Calculated properties

Be4Se3O in P-43m by rMGGAC → hole conductivity effective mass (directional harmonic mean) 0.507 m0
Ga2AlPAs2 in Cm by r2SCAN meta-GGA → hole conductivity effective mass (directional harmonic mean) 0.210 m0
SnCd2Te3 in Pmn21 by DFT (PBEsol) (remark: doubtful) → hole conductivity effective mass (directional harmonic mean) 0.395 m0
HgTl2PbBr4 in C2/m by DFT-LDA → hole conductivity effective mass (directional harmonic mean) 0.522 m0
Sr2InBiO6 in C2/m by DFT (PBEsol) (remark: doubtful) → hole conductivity effective mass (directional harmonic mean) 1.980 m0
LuYO3 in P2/m by r2SCAN+D3(BJ) → hole conductivity effective mass (directional harmonic mean) 0.967 m0
Ca2MgCdO4 in Cmmm by r2SCAN meta-GGA (remark: doubtful) → hole conductivity effective mass (directional harmonic mean) 1.087 m0
ordered W0.75Mo0.25O2 in Pmm2 by HLE17 → hole conductivity effective mass (directional harmonic mean) 0.565 m0
CuCNSe in P63mc by r2SCAN meta-GGA → hole conductivity effective mass (directional harmonic mean) 0.581 m0
Sr3Lu2Ag2O5Se2 in I4/mmm by DFT (PBEsol) → hole conductivity effective mass (directional harmonic mean) 0.640 m0, arithmetic mean of the Voigt and Reuss shear moduli 36.68 GPa, E_Hill 96.38 GPa, c11 144.6 GPa, c12 93.06 GPa
Zn5HgS2Te4 in P3m1 by r2SCAN meta-GGA (remark: doubtful: the gap is so narrow that the bands may be inverted) → hole conductivity effective mass (directional harmonic mean) 0.214 m0
RbLaSeTe in R3m by r2SCAN meta-GGA → hole conductivity effective mass (directional harmonic mean) 0.626 m0